| Compound | Symmetry | System | Functional | Remark | Result |
|---|---|---|---|---|---|
| +2 charged peroxide defect (self-trapped holes) in amorphous In2O3 | - | Fermi level at the conduction band minimum, against the perfect film | HSE06 hybrid DFT | a learned potential made the glass; not checked against measurements, and a related check on crystals missed | standard deviation over sites at the top of the valence band of the formation energy (charge +2) 0.13 eV |
| initially clean InP(110) after adsorption of 1.4 Cl atoms per nm² | - | in-plane supercell area: 1.47 nm2 | r²SCAN+rVV10 | this method missed its lab check on level shifts | vacuum level shift relative to the unmodified surface, referenced to the electrostatic potential deep in the slab 0.41 eV |
| gas-phase reaction Al(CH2CHCH2)I2 → Al(CH2CHCH2)I + I | - | - | rev-vdW-DF2//PBE0-D3(BJ) | not checked against measurements | reaction enthalpy Δ_rH at T = 298 K 299.2 kJ mol⁻¹ |
| aqueous Si(OH)3-C2H5 | - | before any attack on the bond shown by the dash | ωB97M-V/SMD//B3LYP-D4 | - | Si–C(leaving group) Wiberg bond index 0.78; partial charge on the central Si from IAO population analysis 1.85 e; IAO partial charge of the leaving carbon atom -0.76 e; HOMO energy level (E_HOMO) -10.550 eV; lowest unoccupied molecular orbital (LUMO) energy (state may be diffuse) 0.738 eV |
| amorphous In-Ga oxide (In:Ga = 3:1) | - | In atom (bonded to 4 O; to 5 O without the defect; 2.02 Å from the defect) at an O vacancy (charge 0; the missing O was bonded to 2 In and 1 Ga; nearest metals Ga at 1.6 Å, In at 2.0 Å, In at 2.2 Å, Ga at 3.0 Å and In at 3.5 Å) | r2SCAN meta-GGA | such values missed their lab check, which had only other elements; a learned potential made the glass | nuclear quadrupole interaction constant C_Q(¹¹⁵In) 125 MHz; quadrupolar asymmetry parameter η_Q 0.47 |
| N on O's site in amorphous In-Ga-Zn oxide (In:Ga:Zn = 3:2:1) | - | charge 0, with N bonded to Ga at 1.90 Å, In at 2.11 Å, In at 2.13 Å | r2SCAN meta-GGA | a learned potential made the glass | Bader charge q_Bader of that N -1.17 e |
| amorphous InGaZnO4 of low density (5.53 g/cm³) | - | O atom (bonded to 4 In; to 3 In without the defect; 2.40 Å from the defect) at an O vacancy holding one H (charge +1; as H on metal; the missing O was bonded to 2 In and 1 Zn; nearest metals In at 1.9 Å, In at 2.0 Å, In at 3.2 Å, Zn at 3.4 Å and In at 3.4 Å) | LAK on r²SCAN geometries | such values missed their lab check; a learned potential made the glass; includes a lasting rearrangement of the glass | C_Q (e²qQ/h) of ¹⁷O -2.33 MHz |
| diffusion of the B interstitial or interstitialcy along the Σ19 (331)[1-10] symmetric tilt grain boundary in diamond-cubic Si | - | defect charge 0 | DD-PBE0 | not checked against measurements; its electronic state is unsure | change in defect formation energy on segregation from bulk Si (negative values favour segregation) -0.93 eV |
| isolated Cd⁰–Cs⁰ atom pair | - | lowest unrestricted SCF solution located | scalar-relativistic r²SCAN | - | expectation value of the total spin-squared operator S² at r = 0.8 Å 3.77; expectation value of the total spin-squared operator S² at r = 0.9 Å 0.76; expectation value of the total spin-squared operator S² at r = 1 Å 0.77; expectation value of the total spin-squared operator S² at r = 1.1 Å 0.77; expectation value of the total spin-squared operator S² at r = 1.2 Å 0.76; expectation value of the total spin-squared operator S² at r = 1.3 Å 0.76 |
| gas-phase ion-pair formation e⁻ + ZnEt(tBu) → ZnEt⁻ + tBu⁺ + e⁻ | - | - | r²SCAN-D4//ωB97X-D3(BJ) | not checked against measurements | thermochemical onset at 0 K 8.31 eV |
| Al-doped rutile TiO2 with 1 Al replacing Ti and 1 interstitial H per 8 formula units | - | (110) film at a biaxial strain of -2%, lowest-energy atomic arrangement found, space group P1, ideal rutile basis with a ≤ b | GGA-PBEsol | not checked against measurements; undoped rutile TiO2 comes out much too soft; includes local shifts around the defects | mean polar off-centring of titanium along the a axis 0.055 Å; mean Ti polar displacement ⟨u_b⟩ 0.045 Å; c component of the average Ti polar displacement 0.045 Å |
| GaN (gallium nitride) | P6_3mc, no. 186 | ordered In-for-Ga substitution (1 per 2 Ga sites), wurtzite-type, uncharged GaInN2 cell in space group P3m1 with full (0001) monolayers of In | r2SCAN meta-GGA | - | average lattice parameter a referred to the host unit cell 3.362 Å; c_avg (host-cell basis) 5.507 Å; volume change per In atom relative to the pure host 8.2 Å3 |
| TiP2 | Pnma | r2SCAN structure, axes b < a < c | r²SCAN + Boltzmann transport with a constant mean free path | not checked against measurements | three-axis average of the transverse orbital MR at a field-mean free path product of 100 T nm 2.6 %; three-axis average of the transverse orbital MR at a field-mean free path product of 1000 T nm 62 %; orbital Δρ/ρ (B ∥ I, three-axis average, Bℓ = 100 T nm) 0.96 %; orbital Δρ/ρ (B ∥ I, three-axis average, Bℓ = 1000 T nm) 13 % |
| 4H-silicon carbide | - | substitutional arsenic impurity at the silicon site paired with a vacancy on the carbon sublattice (As(Si)–V(C)), hexagonal Si site plus cubic (k) C site, M(q = +3) = 0 μ_B, M(q = +2) = 1 μ_B | HISS | the pair isn't bound at some charges; such values missed their lab check | luminescence band width at 0 K for capture of an electron by the defect with charge +3 0.37 eV; luminescence band width at 0 K for capture of a hole by the defect with charge +2 0.39 eV |
| gas-phase reaction Al(iPr-amd)Cl2 → AlHCl2 + CH3CH(CH3)NC(CH3)NC(CH3)CH3 | - | iPr-amd: N,N'-diisopropylacetamidinate | ωB97M(2)//PBE0-D3(BJ) | the same calculation in ωB97M-V missed its lab check on main-group barriers; the saddle lies below the separated products; a bond opens before this saddle, over an unknown barrier | activation enthalpy of an individual reaction step at 298 K 188.9 kJ mol⁻¹ |
| polar Pca2₁ phase of HfO2 with 9.38 cat.% Sc and 9.38 cat.% P | - | cell and ions relaxed to zero stress, single Hf26Sc3P3O64 SQS cell | r²SCAN+rVV10 | - | crystal volume per cation-sublattice site 33.28 Å3; avg. polar displacement of anions vs. ideal fluorite lattice sites 0.223 Å |
| hexagonal MoP (molybdenum phosphide) | P-6m2, no. 187 | vacancy-mediated migration of cobalt, on the Mo sublattice, in a pair with one Mo vacancy | r2SCAN meta-GGA | not checked against measurements | solute–vacancy binding energy (positive = attractive) 0.12 eV |
| orthorhombic PdSn3 | Cmce, no. 64 | r2SCAN-optimized geometry with lattice parameters b < c < a | LAK + Boltzmann transport with a constant relaxation time | the same calculation in r2SCAN missed its lab check on Hall coefficients for a constant mean free path | ordinary R_H at 295 K (H ∥ a, low-field limit, negative if electron-like) -7.26 ×10⁻¹⁰ m³/C; ordinary R_H (B ∥ b, B → 0, 295 K) 1.81 ×10⁻¹⁰ m³/C; ordinary part of the weak-field Hall coefficient at 295 K for H//c (R_H < 0 if electron-like) -1.23 ×10⁻¹⁰ m³/C; orientationally averaged weak-field ordinary Hall coefficient at 295 K -2.22 ×10⁻¹⁰ m³/C |
| D022 NbPd3 | - | - | r²SCAN + Boltzmann transport | this method missed its lab check | a-axis phonon-limited resistivity at 373 K 14.3 μΩ cm; c-axis phonon-limited resistivity at 373 K 25.5 μΩ cm; average electrical resistivity over crystal directions at 373 K, phonon scattering only 16.7 μΩ cm |
| gaseous P(SH) | - | name: (sulfanyl)phosphorus | ωB97M-V without VV10//ωB97X-D3(BJ) | a ground state's spin is unsure | permanent dipole moment (PDM) 0.85 D |
| tetracation [Ce(NH3)(H2O)8]⁴⁺ in an aqueous medium | - | tricapped trigonal prismatic, singlet | ωB97M-V/SMD//B3LYP-D4 with no outer waters | - | intrinsic atomic orbital (IAO) charge of the Ce atom 1.54 e; intrinsic atomic orbital charge on the ammonia ligand 0.35 e; mean q_IAO per H₂O ligand 0.26 e; partial charge on the most positive H atom from intrinsic atomic orbital analysis 0.445 e |
| amorphous Si3N4 with 4.3 NH2 and 4.3 NH per nm² | - | reaction N-H* + RuCp2 → N-Ru(C5H5)* + CpH (RuCp2 = bis(cyclopentadienyl)ruthenium) at a full inhibitor layer of acetic acid (bound by AcOH + NH2* → C2H3O2* + NH3; 4.3 per nm²), less one molecule per cell,, 1.16 nm² cell, gas at 10 Pa | transition-state theory on ωB97M-V//r²SCAN+rVV10 | not checked against measurements; its edge-sharing tetrahedra may be unusually reactive; one patch of a glass that a learned potential made; the slab has a lower form; with estimated vibrations | common logarithm of the net per-site reaction rate in s⁻¹ at 150 °C, competition from other reactions ignored -32.7; common logarithm of the net per-site reaction rate in s⁻¹ at 250 °C, competition from other reactions ignored -26.6; common logarithm of the net per-site reaction rate in s⁻¹ at 350 °C, competition from other reactions ignored -22.4 |
| the aqueous cleavage of the B-O bond of B(OH)2-OSi(OH)3 (a cluster model of borosilicate glass) by H3PO4 | - | 2 further explicit waters, etchant at 1 mol/L, associative path | LC-ωPBE-D3(BJ)/SMD//B3LYP-D4 | this method missed its lab check | Gibbs free energy barrier at 25 °C (largest rise from the reactants or any preceding minimum) 54.1 kJ mol⁻¹; log10 of the pseudo-first-order Eyring rate constant per bond in s⁻¹ at 25 °C and 1 mol/L etchant 3.3 |
| gaseous SeEtCl | - | name: chloro(ethyl)selenium | ωB97X-D3(BJ) | - | center–ligand internuclear distance R(Se–C) 1.939 Å; distance between the selenium and chlorine atoms 2.160 Å; angle C-Se-Cl 97 degrees |
| Mo(110) whose terrace holds 8.0 O atoms per nm² | - | etch step *MoO2 + *O → MoO3(g) (the Mo is an adatom, and takes O from the terrace), in-plane supercell area: 1.12 nm2 | r²SCAN+rVV10 | - | ZPE correction to the reaction energy toward the non-interacting products -0.03 eV |
| tetragonal Ti3P | P4_2/n, no. 86 | - | r²SCAN+rVV10//rev-vdW-DF2 | only collinear orders in a small cell were searched | M_tot per f.u. 0.00 μ_B; largest local moment 0.36 μ_B |
| gaseous AsH2 | - | name: arsenic dihydride | ωB97M-V//ωB97X-D3(BJ) | - | As 4p contribution to the orbital from which the electron is removed in vertical ionisation 99 %; √⟨r²⟩ of the orbital emptied upon vertical ionization 1.5 Å |
| FE Hf0.5Zr0.5O2(111) (Pca2_1) between (111)-oriented silver plates with no voltage across them | - | monodomain ordered-alloy ferroelectric 6 cation layers thick, fcc Ag constrained to its in-plane lattice, abrupt interfaces, polarization with respect to Fm-3m fluorite | LDA on r²SCAN+rVV10 geometries | not checked against measurements; the electrode is strained by up to 6.6%; an electrode reconstructed | E_⊥ in the film (normal to the film plane, negative if opposing P) -4.4 MV/cm |
| monoclinic gallium oxide | - | copper at an interstitial site (Cu(i)), q = +1, defect density 1×10²⁰ cm⁻³, without phonon-carrier scattering, orientational average | r²SCAN + T-matrix and Boltzmann transport | this method missed its lab check on dopants that give free carriers; the defect's scattering is probably a little low | LTC at 300 K with the defect modelled as massless and altering only the interatomic force constants 16.3 W m⁻¹ K⁻¹ |
| Cu2O | Pn-3m | interstitial Ru, in the growth that favours it most, with chemical potentials relative to the elements of -0.45 eV for Ru | r²SCAN with HSE06 band edges | a lower state may be missing; not checked against measurements | E_f(q = +2, E_F = E_VBM) 3.30 eV; E_f(q = -1, E_F = E_VBM) 6.00 eV |
| amorphous phase of In-Ga-Zn-O with 10:1:1 cation stoichiometry | - | hydroxyl's O at interstitial H (charge +1) | r2SCAN meta-GGA | such values missed their lab check; a learned potential made the glass; some sites aren't minima in HSE06; some sites include a lasting rearrangement of the glass | mean absolute nuclear quadrupole coupling constant C_Q of oxygen-17 across 15 sites 5.27 MHz; smallest magnitude of C_Q = e²qQ/h for ¹⁷O among 15 sites 3.69 MHz; largest absolute ¹⁷O quadrupole coupling constant C_Q among 15 sites 6.72 MHz; 1σ dispersion in the magnitude of C_Q (e²qQ/h) for ¹⁷O over 15 sites 0.97 MHz; size of the quadrupole coupling C_Q of ¹⁷O (mean over the 4 sites where it's bonded to 2 In) 5.83 MHz; mean abs(C_Q) of ¹⁷O bonded to 2 In and 1 Zn (4 sites) 4.81 MHz |
| reaction AlH2(Cp)* → AlH2* + (Cp)* on Al-terminated γ-TiAl(110) | - | - | harmonic transition-state theory on optB88-vdW//rev-vdW-DF2 | the same calculation in rev-vdW-DF2 missed its lab check on barriers; a bond is so stretched that an adsorbate may be little more than its pieces | log10 of the forward rate constant in s⁻¹ at 200 °C 5.3; log10 of the forward rate constant in s⁻¹ at 300 °C 6.6; log10 of the forward rate constant in s⁻¹ at 400 °C 7.5 |